Simulation summary

Within DFT-LDA, Cd$_{2}$SnZnO$_{4}$ (No. 44) (remark: doubtful: it relaxed to a cell whose proportions differ from the given one's by over 8%) is found to have a calculated band gap of 0.00 eV.

C$_{8}$H$_{6}$Se$_{2}$ (No. 14) (at 3 GPa) was studied in rVV10, where its calculated band gap equals 1.98 eV.

HgMgSe$_{2}$ (No. 160) was studied in LAK, where its calculated band gap equals 0.77 eV.

Measurements on Sr2IrO4 (I41/acd) find a band gap of 0.62 eV (charge gap). Within DFT-LDA, Sr$_{2}$IrO$_{4}$ (distrontium iridium tetroxide) (No. 123) is found to have a calculated band gap of 0.20 eV.

Within HSE03, Hf$_{3}$TiS$_{5}$Se$_{3}$ (No. 156) is found to have a calculated band gap of 0.29 eV.

Within HSE06 hybrid DFT, Mg$_{7}$Ga (No. 187) (on the lattice of Mg7Sn) is found to have a calculated band gap of 0.00 eV.

Within HSE06 hybrid DFT, ZnRhSi2 (P4/nmm) (+1.5% uniaxial strain along [010]) is found to have a calculated band gap of 0.00 eV.

C$_{10}$H$_{24}$Cu$_{2}$N$_{4}$O$_{8}$ (No. 2) (at 2 GPa) was studied in SCAN+rVV10 (remark: not the ground state), where its calculated band gap equals 1.45 eV.